Calculated properties

*HCOOH → *COOH + *H on PF3*-precovered Ru(0001), 2.9 PF3* nm⁻² (slab area 1.02 × 10⁻¹⁴ cm² per cell) was studied in harmonic transition-state theory on rev-vdW-DF2 (remark: this method missed its lab check on clean surfaces' barriers; any barrier to entering the layer is left out), where its log10 of the probability of reaction per impinging gas molecule at 300 °C, provided the layer does not block it equals 0.0.

Within harmonic transition-state theory on rev-vdW-DF2, the surface reaction *HCl → *Cl + *H on the Rh(211) surface already carrying 5.6 chlorine atoms per nm² (slab area 1.07 × 10⁻¹⁴ cm² per cell) (remark: this method missed its lab check on clean surfaces' barriers; any barrier to entering the layer is left out) is found to have a log10 of the probability of reaction per impinging gas molecule at 300 °C, provided the layer does not block it of 0.0.

the reaction Ir(hfac)(CO)2* → Ir(CO)2* + hfac* on Ir(111) precovered with 7.4 Si per nm² (1.61 nm² cell, hfac: hexafluoroacetylacetonate) was studied in harmonic transition-state theory on optB88-vdW//rev-vdW-DF2 (remark: the same calculation in rev-vdW-DF2 missed its lab check on clean surfaces' barriers; only an estimate, as no saddle converged; may be too fast, as any rise to the separated fragments isn't counted), where its log10 of the fraction of gas-phase collisions with the surface that lead to reaction at 300 °C equals 0.0.

Within harmonic transition-state theory on rev-vdW-DF2, NH3* dissociation to NH2* and H* on the Mo(110) surface with 2.3 preadsorbed EtCp ligands per nm² (slab area 1.75 × 10⁻¹⁴ cm² per cell) (remark: this method missed its lab check on clean surfaces' barriers; any barrier to entering the layer is left out) is found to have a log10 of the probability of reaction per impinging gas molecule at 300 °C, provided the layer does not block it of -2.8.